DFT (PBEsol) gives SnSiO4 in I41md (ε_biax = +1.2% in the (001) plane) a harmonic mean of the directional hole effective masses of 1.429 m0, a strain energy E_s of 2.568 meV atom⁻¹ and an average in-plane stress (σ_xx + σ_yy)/2 (tensile > 0) of 3.761 GPa.
WC gives Ba2Sb2O5 in P21/c (remark: doubtful) a harmonic mean of the directional hole effective masses of 1.294 m0.
DFT (PBEsol) gives YLuSi2O7 in C2/m a harmonic mean of the directional hole effective masses of 2.679 m0 and a configurational energy (C2 ordering taken as zero) of 0.161 meV atom⁻¹.
DFT-LDA predicts that Mg3Al2N4 in C2/c (+1.2% uniaxial strain along [100]) (remark: doubtful) has a harmonic mean of the directional hole effective masses of 1.543 m0.
DFT (PBEsol) gives cubic potassium hexachlorostannate in Fm-3m (remark: doubtful) a harmonic mean of the directional hole effective masses of 1.340 m0.
DFT (PBEsol) gives LaYAl2O6 in P4/mmm (remark: doubtful) a harmonic mean of the directional hole effective masses of 0.807 m0.
DFT (PBEsol) gives Na2BeSiO4 in Pc (remark: doubtful) a harmonic mean of the directional hole effective masses of 3.264 m0.
GLLB-SC predicts that Ge8SSe3Te4 in Pm has a harmonic mean of the directional hole effective masses of 0.266 m0.